- Mg₅Rh₄Ga₂ [P1̄, No. 2]: HISS electronic density of states near the Fermi level (within about 0.4 eV) 0.203 states/eV per atom
- La₂YSb₂(100) surface [P4/mbm, No. 127], 12.5 Å thick film: r²SCAN (remark: doubtful: it includes the strain energy of another functional's geometry) E_surf 1.22 J m-2
- YCoSb₂ [P4/nmm, No. 129]: MACE-MPA-0 (machine-learned potential) C44 38.54 GPa, Poisson's ratio from the Hill-averaged bulk and shear moduli 0.275, polycrystalline longitudinal sound velocity 4.260 km/s, polycrystalline shear wave velocity 2.374 km/s, Debye temperature (elastic) 279.6 K
- UPTe(100) surface [I4/mmm, No. 139], 8.0 Å thick film: rVV10 (remark: doubtful: it includes the strain energy of another functional's geometry) E_surf 0.91 J m-2
- CaLaAgTe₃ [P2₁/m, No. 11]: r²SCAN atomic volume 31.9 Å^3/atom
- Bi₂TiO₅ [Cmc2₁, No. 36], point defect P_O (1-fold site), 1/20 substitution: GGA-PBEsol total magnetization of the cell 1 Bohr magnetons, max. atomic spin moment ms 0.391 Bohr magnetons
- CdZn₄S₂Se₃(100) surface [Imm2, No. 44], 5.9 Å thick film: r²SCAN E_surf 0.47 J m-2
- Cs₂PbCl₂Br₂(100) surface [I4/mmm, No. 139], 11.2 Å thick film: GGA-PBEsol VBM depth below vacuum 5.43 eV
- RuCoZn6 [Pmm2]: r²SCAN cell parameter a 4.184 Å, b lattice parameter 5.206 Å, cell length c 4.771 Å, calculated density 8.826 g/cm3, nearest-neighbor distance averaged over all atoms 2.557 Å, average nearest-neighbor distance around Ru (CN = 12) 2.648 Å
- wurtzite aluminium nitride [P6₃mc, No. 186], point defect Nb_Al, 1/24 substitution: LDA (remark: doubtful: it includes the strain energy of another functional's geometry) substitution energy E_sub 4.52 eV
- TiMo3Si2C6 [P3m1], B substituting for C (site 5 of 6), 1 in 24: LDA (remark: doubtful: the cells may differ in a second way, such as a distortion that only some of them made, so their differences needn't come from the stated change) electronic density of states near the Fermi level (within about 0.4 eV) 0.422 states/eV per atom
- Ni6CuIn5 [P-6m2], Co substituting for Ni, 1 in 18: r²SCAN electronic density of states near the Fermi level (within about 0.4 eV) 0.595 states/eV per atom
- V₂Ru₃In [P4/mmm, No. 123]: vdW-DF3-opt1 electronic density of states near the Fermi level (within about 0.4 eV) 0.981 states/eV per atom
- CaMgGa₂(110) surface [Fm3̄m, No. 225], 7.3 Å thick film: HSE theoretical band-gap energy 0.00 eV
- Ba₂Ca₂SbBiS(100) surface [I4mm, No. 107], 5.2 Å thick film: HSE VBM depth below vacuum 3.28 eV
- Cr₂Pt₆B(111) surface [Fm3̄m, No. 225], 13.8 Å thick film: PBEsol+DMFT largest long-lived d-shell local moment in the paramagnetic state 4.321 Bohr magnetons, largest equal-time local magnetic moment of any d shell 4.412 Bohr magnetons
- LaY₂Pd₉ [P4/mmm, No. 123], point defect Ni_Pd (site 2 of 4), 1/18 substitution: r²SCAN electronic density of states near the Fermi level (within about 0.4 eV) 0.353 states/eV per atom, spin polarization P close to the Fermi level -20.83 %
- Mn₈N, (111)-oriented film, ≈8 Å thick, Mn → Fe substitution at the outermost Mn sites: HSE theoretical band-gap energy 0.00 eV
- Mg2Ti3In [Amm2]: revTPSS (remark: doubtful: it includes the strain energy of another functional's geometry) mixing energy relative to Ti₅In and Mg₅In in the Amm2 structure 151.8 meV per atom
- Zr4NbN4 [I4/m], (100) surface, 3.5 Å film: HSE theoretical band-gap energy 0.00 eV
- In4GaPSb4 [Cm], neutral In vacancy (site 1 of 4), 30-atom cell: GGA-PBEsol theoretical energy gap between occupied and unoccupied states 0.000 eV
- RbMgCrF6 [P312], (11-20) surface, 10.5 Å film: r²SCAN E_surf 0.72 J m-2
- Sc₂CuGa₃(112̄0) surface [P3m1, No. 156], 8.4 Å thick film: HISS electronic density of states near the Fermi level (within about 0.2 eV) 0.385 states/eV per atom
- CoPt₂Ni(112̄0) surface [R3̄m, No. 166], 4.0 Å thick film: GGA-PBEsol electronic density of states near the Fermi level (within about 0.2 eV) 1.518 states/eV per atom, spin polarization P close to the Fermi level -70.63 %, max. atomic spin moment ms 2.096 Bohr magnetons
- Au₂Cu₂Sn [I4mm, No. 107], point defect Cd_Au (10-fold site), 1/10 substitution: LDA (remark: doubtful: it includes the strain energy of another functional's geometry) substitution energy E_sub 0.20 eV
- Sr₂Cu₂Zn [Immm, No. 71]: rMS-RPBEl theoretical band-gap energy 0.00 eV
- Hf₂CuGa [Fm3̄m, No. 225], point defect Co_Cu, dopant: Co, 25%: r²SCAN+SOC (remark: doubtful: the run may have ended in a false, metastable or unconverged electronic or spin state) electronic density of states near the Fermi level (within about 0.4 eV) 0.567 states/eV per atom
- BaMgBiF [P4/nmm, No. 129], point defect Fe_Mg, 1/8 substitution: HSE (remark: doubtful: it includes the strain energy of another functional's geometry) substitution energy E_sub 1.26 eV
- Sr3Pd3Si [P-1], neutral Si interstitial, 28-atom cell: r²SCAN electronic density of states near the Fermi level (within about 0.4 eV) 0.458 states/eV per atom
- Rb₂SiH₅F(100) surface [I4mm, No. 107], 8.6 Å thick film: HLE17 conduction band minimum below the vacuum level 1.85 eV
- LaPd2Au [Pmma], (001) surface, 20.5 Å film: GGA-PBEsol E_surf 1.10 J m-2
- Cr₅Al(010) surface [Cmmm, No. 65], 12.1 Å thick film: N12 (remark: doubtful: it includes the strain energy of another functional's geometry) E_surf 3.48 J m-2